DFT results

At the DFT-HSE06 level, the trigonal PdNiAuIn2(11-20) surface (space group P3m1) (6.6 Å thin film) shows a computed band-gap energy of 0.00 eV. At the DFT-r2SCAN level, cubic Ru4Pd4Sb3As (space group P-43m) shows a volume per atom of 17.8 A^3/atom. According to DFT-r2SCAN, triclinic Al5Ga3N4P4 (space group P1) has a direction-averaged hole mass mh (harmonic mean) of 0.463 m0 and an energy of mixing ΔE_mix (reference states: Ga2NP and Al2NP, both in space group Cm) of 39.96 meV atom⁻¹. At the vdW-DF-C09 level, Lu substituting for Sc in Sc3Ir2Ga3 (space group P31m) (1 in 9) (remark: doubtful: it includes the strain energy of another functional's geometry) shows a substitution energy of 0.20 eV. At the SOGGA level, cubic LaYAg2 (space group Fm-3m) shows a density of electronic states g(E) within roughly 0.2 eV on either side of the Fermi level of 0.881 states/eV per atom and a ⟨vF⟩ of 3.336 10⁵ m/s. At the DFT-PBEsol level, Ti2Pt3Zn2 (space group R-3m) shows a density of electronic states g(E) within roughly 0.2 eV on either side of the Fermi level of 0.580 states/eV per atom, an elastic stiffness c11 of 268.3 GPa, an elastic stiffness c12 of 145.4 GPa, an elastic stiffness c13 of 96.63 GPa, an elastic stiffness c33 of 264.1 GPa and an elastic stiffness c44 of 0.63 GPa. At the r2SCANh level, a neutral chromium-site vacancy (V_Cr) (site 2 of 2) in monoclinic Cr3Mn3O8 (space group C2/m) (supercell of 28 atoms) (remark: not the ground state) shows a total spin magnetic moment of the cell of 40 μB and a maximum spin magnetic moment on a single atom of 4.165 μB. At the PET-OMat-S (machine-learned potential) level, triclinic Ga4Al2PBi2Sb3 (space group P1) shows a compression modulus of 45 GPa. According to r2SCAN+D4, the rhombohedral Cd2HgZn2Se5(11-20) surface (space group R3m) (8.3 Å thin film) has a computed band-gap energy of 1.64 eV. At the DFT-r2SCAN level, the trigonal Hg2ZnTe3(11-20) surface (space group P3m1) (9.0 Å thin film) shows an ionisation energy of 5.25 eV. At the DFT-HSE06 level, the monoclinic Rb2Cd2OSe2(010) surface (space group C2/m) (6.4 Å thin film) shows a computed smallest valence-to-conduction band gap at the same k-point of 2.401 eV. According to r2SCAN+rVV10, the trigonal BaLa2Se3(10-10) surface (space group P-3m1) (3.8 Å thin film) has a workfunction of 3.05 eV. At the DFT-PBEsol level, Ba substituting for Sr in Sr2PdGa10 (space group I4/mmm) (1 in 4) (remark: doubtful: it relaxed to a cell whose proportions differ from the given one's by over 8%) shows a substitution energy of -0.14 eV. According to HISS+SOC, a 2D form of monoclinic PdTeO3 (space group P21/m) (2 layers thick) has a computed band-gap energy of 3.36 eV. At the r2SCAN+rVV10 level, the tetragonal CoNi2Zn(100) surface (space group I4/mmm) (3.5 Å thin film) shows a workfunction of 4.71 eV. According to DFT-HSE06, phosphorus substituting for oxygen (P_O) (next to 1 Nb and 2 Sc) in wolframite-type ScNbO4 (space group P2/c) (1-in-16 replacement) (remark: doubtful: it includes the strain energy of another functional's geometry) has a substitution energy of 7.97 eV. According to DFT-r2SCAN, the tetragonal Sc3CuAl2(101) surface (space group P4/mmm) (9.2 Å thin film) has a density of electronic states g(E) within roughly 0.2 eV on either side of the Fermi level of 0.649 states/eV per atom. At the HSEsol level, a neutral nitrogen-site vacancy (V_N) (site 4 of 6) in trigonal GaAl5N6 (space group P3m1) (supercell of 48 atoms) (remark: doubtful) shows a computed largest gap near EF of 2.864 eV, a total spin magnetic moment of the cell of 0.500 μB and a maximum spin magnetic moment on a single atom of 0.039 μB. At the r2SCAN+rVV10 level, Mn3PtS8 (space group R-3m) shows an effective mass of electrons of 0.52 m0. At the DFT-HSE06 level, a (110)-oriented film of Ta2NbRu2Cu (film thickness ~8 Å) shows a computed band-gap energy of 0.00 eV. According to DFT-HSE06, the rhombohedral Ba4N2HBr(11-20) surface (space group R-3m) (4.0 Å thin film) has a specific surface energy of 0.23 J m-2. According to DFT-r2SCAN, a (11-20)-oriented film of Rb2YScS4 (~8 Å thick, outermost Rb replaced by K) has an ionisation energy of 4.79 eV. At the PET-MAD-S 1.6 (machine-learned potential) level, mercury substituting for zinc (Hg_Zn) in orthorhombic Pt5PdZn2 (space group Pbam) (1-in-8 replacement) shows a substitution energy of 1.59 eV. According to DFT-r2SCAN, the trigonal MgHgTe2(11-20) surface (space group P3m1) (6.9 Å thin film) has an ionisation energy of 5.64 eV. At the DFT-HSE06 level, indium substituting for cobalt (In_Co) in Heusler Co2FeSi (1-in-16 replacement) shows a density of electronic states g(E) within roughly 0.4 eV on either side of the Fermi level of 0.155 states/eV per atom, a spin polarisation in the vicinity of the Fermi level of 36.50 %, a total spin magnetic moment of the cell of 48.36 μB and a maximum spin magnetic moment on a single atom of 3.371 μB. At the HSE06+D3(BJ) level, a 2D form of trigonal Lu2SnCl2 (space group P-3m1) (2 layers thick) shows a density of electronic states g(E) within roughly 0.2 eV on either side of the Fermi level of 0.114 states/eV per atom. At the HISS level, the orthorhombic InBiTe(010) surface (space group Pnma) (8.9 Å thin film) shows a computed band-gap energy of 0.51 eV. At the DFT-r2SCAN level, the (100) surface of Y3Pd2 (space group P4/mbm) (15.4 Å film) shows a density of electronic states g(E) within roughly 0.2 eV on either side of the Fermi level of 0.941 states/eV per atom. At the WC level, the monoclinic Ca2CoTeO6(010) surface (space group P21/c) (11.2 Å thin film) (remark: doubtful: it includes the strain energy of another functional's geometry) shows a specific surface energy of 0.83 J m-2. According to DFT-r2SCAN, S substituting for F in FrRhF6 (space group R-3) (1 in 18) has a substitution energy of 2.94 eV. At the DFT-HSE06 level, platinum substituting for gallium (Pt_Ga) in wurtzite GaAs (2.78% Pt-doped) shows a computed E_LUMO − E_HOMO of 0.000 eV. According to PBEsol0, manganese substituting for silicon (Mn_Si) (site 5 of 8) in trigonal Si8Ge5Sn3 (space group P3m1) (1-in-24 replacement) has a computed E_LUMO − E_HOMO of 0.000 eV, a total spin magnetic moment of the cell of 3 μB and a maximum spin magnetic moment on a single atom of 4.015 μB.